First-principles data

Ag_3 on hydroxylated m-HfO2(-111) (2.3 terminal and 2.3 bridging OH groups per nm²) by r²SCAN+rVV10 (remark: this method missed its lab check; reactions weren't searched for, so a lower one may exist) => energy difference E(surface bonds broken) − E(lowest intact form) 0.02 eV